Computed values

| Crystal | Space group | System | Theory | Result |
|---|---|---|---|---|
| ordered In0.5Ga0.5N | P3m1 | neutral Ga vacancy (V_Ga), 36-atom supercell, -1% in-plane biaxial strain, (0001)-oriented in the ordered crystal's frame | PBE | average outward breathing displacement of the defect's nearest neighbours 0.325 Å; max. displacement of host atoms 0.341 Å |
| SnHgSe2 | Cm | 2D sheet, 1-layer slab | PBE+D3(BJ) | VBM depth below vacuum 5.57 eV |